We ran DFT (LDA) on monoclinic Mg3 Se2 Te1(010) surface (space group Cc) (13.0 Å slab) (remark: doubtful: it includes the strain energy of another functional's geometry) and found that its surface formation energy is 0.5 J/m^2.
We ran DFT (LDA) on tetragonal Au1 Ba1 Si1 Zn2(100) surface (space group I4mm) (6.6 Å slab) and found that its surface formation energy is 1.2 J/m^2.
We ran PET-OMAD-S (machine-learned potential) on tetragonal Ca1 Ir1 Pt1 Si2(100) surface (space group P4/nmm) (8.2 Å slab) and found that its surface formation energy is 1.5 J/m^2.
When orthorhombic Ag1 K2 S4 V1(010) surface (space group Fddd) (6.4 Å slab) is calculated with HISS (remark: doubtful: it includes the strain energy of another functional's geometry), the surface formation energy is 0.2 J/m^2.
When the (100) surface of Au8Al (space group C2/m) (8.8 Å film) is calculated with EAM (force field), the surface formation energy is 1.2 J/m^2.
We ran hybrid DFT (HSE06) on tetragonal In1 Mg2 Rh3(110) surface (space group P4/mmm) (6.6 Å slab) (remark: doubtful: it includes the strain energy of another functional's geometry) and found that its surface formation energy is 1.6 J/m^2.
When monoclinic As2 Au1 In1(010) surface (space group C2/m) (7.4 Å slab) is calculated with r2SCAN+SOC (remark: doubtful: it includes the strain energy of another functional's geometry), the surface formation energy is 0.7 J/m^2.
We ran DFT (r2SCAN) on tetragonal Hf3 Ni1 Ru2(110) surface (space group P4/mmm) (11.3 Å slab) and found that its surface formation energy is 2.1 J/m^2.
We ran WC on the (111) surface of cubic Nb (niobium) (space group Fd-3m) (15.4 Å slab) (remark: doubtful: it includes the strain energy of another functional's geometry) and found that its surface formation energy is 2.6 J/m^2. As measured, Nb (Im-3m) has a mean surface energy of 2.1 J/m² (high temperature, printed temperature unit doubtful).
We ran hybrid DFT (HSE06) on orthorhombic ordered Cd0.5Zn0.5O(010) surface (space group Cmc2_1) (12.6 Å slab) and found that its surface formation energy is 1.1 J/m^2.
When tetragonal Ag4 Mg2 Sr1(100) surface (space group I4/mmm) (10.7 Å slab) is calculated with PET-OMAD-S (machine-learned potential), the surface formation energy is 1.0 J/m^2.
When triclinic Au2 Bi2 Ge1(110) surface (space group P-1) (7.7 Å slab) is calculated with PBEsol+D3(BJ) (remark: doubtful: it includes the strain energy of another functional's geometry), the surface formation energy is 0.9 J/m^2.
When orthorhombic Fe1 Ge1 Nb1(100) surface (space group Pnma) (12.5 Å slab) is calculated with r2SCAN+rVV10, the surface formation energy is 3.0 J/m^2.
When monoclinic Ag2 Au3 In1(001) surface (space group P2/m) (6.4 Å slab) is calculated with DFT (r2SCAN), the surface formation energy is 0.8 J/m^2.
We ran PET-MAD-S 1.6 (machine-learned potential) on orthorhombic ordered In0.2Ga0.6Al0.2P(100) surface (space group Imm2) (5.9 Å slab) and found that its surface formation energy is 0.9 J/m^2.
When monoclinic Mo1 Nb8 V2(100) surface (space group C2/m) (22.6 Å slab) is calculated with r2SCAN+SOC (remark: doubtful: it includes the strain energy of another functional's geometry), the surface formation energy is 2.7 J/m^2.
When the (010) surface of Pb3S2Se (space group C2/c) (19.0 Å film) is calculated with GAM (remark: doubtful: it includes the strain energy of another functional's geometry), the surface formation energy is 0.3 J/m^2.
We ran hybrid DFT (HSE06) on the (001) surface of β-CsBiS2 (space group P21/c) (3.6 Å film) and found that its surface formation energy is 0.2 J/m^2.
When tetragonal Pd4 Sc5 Zn1(101) surface (space group P4/mmm) (9.6 Å slab) is calculated with DFT (r2SCAN), the surface formation energy is 1.7 J/m^2.
We ran hybrid DFT (HSE06) on tetragonal ordered W0.5Mo0.5Pd2(110) surface (space group P4/mmm) (7.7 Å slab) (remark: doubtful: it includes the strain energy of another functional's geometry) and found that its surface formation energy is 2.1 J/m^2.
We ran PET-MAD-S 1.6 (machine-learned potential) on the (010) surface of Ga2Al2AsSb3 (space group Cm) (4.3 Å film) and found that its surface formation energy is 0.5 J/m^2.
When tetragonal Ag1 Au1 Ba1 Mg2(100) surface (space group I4mm) (4.5 Å slab) is calculated with mBEEF (remark: doubtful: it includes the strain energy of another functional's geometry), the surface formation energy is 0.7 J/m^2.
When tetragonal Ca1 La1 Zn1(100) surface (space group I4mm) (7.2 Å slab) is calculated with WC (remark: doubtful: it includes the strain energy of another functional's geometry), the surface formation energy is 1.1 J/m^2.
When monoclinic Li1 Na1 O2 Zn1(100) surface (space group C2/m) (5.3 Å slab) is calculated with r2SCAN+D3(BJ), the surface formation energy is 0.7 J/m^2.